* NbW$_2$VS$_8$ in P3m1, +1.5% biaxial strain in the (0001) plane: vdW-DF2 (remark: doubtful: the average over energy may be far from the value at the Fermi level itself, and can even change the other way) density of states within about 0.4 eV of the Fermi energy 0.301 states/eV per atom, near-E$_F$ spin polarization -14.80 %
* PbSn$_3$Ge$_4$Si$_4$ in Cm: revTPSS density of states within about 0.4 eV of the Fermi energy 0.063 states/eV per atom